| Formula | Space group | Case | Theory | Remark | Result |
|---|---|---|---|---|---|
| HfTiSi₄ | F222, no. 22 | (110) slab, 8.5 Å thick | DFT (PBE) | - | D(E) averaged from about 0.2 eV below to about 0.2 eV above EF 0.614 states/eV per atom |
| NiCuIn | P3m1, no. 156 | (11-20) slab, 6.3 Å thick | DFT (PBE) | - | D(E) averaged from about 0.2 eV below to about 0.2 eV above EF 0.520 states/eV per atom |
| CuAl2-type Ta₂Ni | I4/mcm, no. 140 | (101) slab, 5.6 Å thick | DFT (PBE) | - | D(E) averaged from about 0.2 eV below to about 0.2 eV above EF 1.038 states/eV per atom |
| epsilon-HfH₂ | - | (100) slab, 5.2 Å thick | LDA (VWN) | - | D(E) averaged from about 0.2 eV below to about 0.2 eV above EF 0.316 states/eV per atom |
| L21 LuAu₂In | - | - | DFT (PBE) | - | D(E) averaged from about 0.2 eV below to about 0.2 eV above EF 0.419 states/eV per atom; mean Fermi speed 9.008 10⁵ m/s |
| ScAuGe | P4/nmm, no. 129 | - | DFT (PBEsol) | doubtful | D(E) averaged from about 0.2 eV below to about 0.2 eV above EF 0.382 states/eV per atom |
| CuAu-type PtNi | - | - | DFT (PBEsol) | - | D(E) averaged from about 0.2 eV below to about 0.2 eV above EF 1.941 states/eV per atom |
| TiS | P-6m2, no. 187 | (11-20) slab, 9.8 Å thick | DFT (PBE) | - | D(E) averaged from about 0.2 eV below to about 0.2 eV above EF 0.807 states/eV per atom |
| WP | - | (100) surface slab, around 11 Å in thickness | DFT (PBE) | - | D(E) averaged from about 0.2 eV below to about 0.2 eV above EF 0.465 states/eV per atom |
| CdAl₂ | Immm, no. 71 | (100) slab, 13.0 Å thick | DFT (PBEsol) | doubtful | D(E) averaged from about 0.2 eV below to about 0.2 eV above EF 0.378 states/eV per atom |
| W₂MoGe₃Si₃ | Cm, no. 8 | - | rev-vdW-DF2 | - | D(E) averaged from about 0.2 eV below to about 0.2 eV above EF 0.151 states/eV per atom |
| HfZrN2 | C2/m | (010) surface, 8.0 Å film | DFT (PBEsol) | - | D(E) averaged from about 0.2 eV below to about 0.2 eV above EF 0.563 states/eV per atom |
| IrPt₃ | P4/mmm, no. 123 | (110) slab, 7.9 Å thick | DFT (PBE) | - | D(E) averaged from about 0.2 eV below to about 0.2 eV above EF 1.617 states/eV per atom |
| TaMoAs2I2 | Cm | sheet, 1 layer | rev-vdW-DF2 | doubtful | D(E) averaged from about 0.2 eV below to about 0.2 eV above EF 0.374 states/eV per atom |
| YIn₃ | - | (111) surface slab, around 11 angstroms thick, outermost indium swapped out for lead | DFT (r2SCAN) | doubtful | D(E) averaged from about 0.2 eV below to about 0.2 eV above EF 0.422 states/eV per atom |
| Cu₃Sn | P6₃/mmc, no. 194 | (0001) slab, 10.8 Å thick | DFT (PBE) | - | D(E) averaged from about 0.2 eV below to about 0.2 eV above EF 0.400 states/eV per atom |
| CuZn | R-3m, no. 166 | (10-10) slab, 5.3 Å thick | DFT (PBEsol) | doubtful | D(E) averaged from about 0.2 eV below to about 0.2 eV above EF 0.353 states/eV per atom |
| TiS2 | P-3m1 | sheet, 3 layers | rVV10 | doubtful | D(E) averaged from about 0.2 eV below to about 0.2 eV above EF 0.143 states/eV per atom |
| Ta₂Si | I4/mcm, no. 140 | (101) slab, 9.7 Å thick | revPBE | - | D(E) averaged from about 0.2 eV below to about 0.2 eV above EF 0.799 states/eV per atom |
| ThCr2Si2-type BaRh₂As₂ | - | - | DFT (r2SCAN) | - | D(E) averaged from about 0.2 eV below to about 0.2 eV above EF 0.597 states/eV per atom |
| fluorite-type Al₂Cu | - | (110) slab, 8.1 Å thick | DFT (LDA) | - | D(E) averaged from about 0.2 eV below to about 0.2 eV above EF 0.471 states/eV per atom |
| TiVO₄ | Cmmm, no. 65 | (100) slab, 9.7 Å thick | DFT (PBEsol) | - | D(E) averaged from about 0.2 eV below to about 0.2 eV above EF 0.350 states/eV per atom; near-EF spin polarization 91.24 %; maximum local spin moment 0.726 μ_B |
| NaY₂ScS₄ | C2/m, no. 12 | (010) slab, 7.7 Å thick | DFT (r2SCAN) | - | D(E) averaged from about 0.2 eV below to about 0.2 eV above EF 0.422 states/eV per atom |
| CuAl2-type Zr₂Ni | - | (101) slab, 8.2 Å thick | DFT (PBE) | - | D(E) averaged from about 0.2 eV below to about 0.2 eV above EF 1.266 states/eV per atom |